Simulation summary

Crystal; Symmetry; System; Functional; Mean electron effective mass [electron masses]
Ga2BP3; No. 44; (001) plane strained biaxially by +3%; RPBE; 0.34